SiH4 over W(110) half covered by a (2×1) O adlayer in threefold hollows (coverage 0.88 per nm², intact) was studied in rev-vdW-DF2 (remark: at best metastable, as a reacted form is lower in r2SCAN+rVV10), where its shortest bond from adsorbate H to surface W equals 1.99 Å.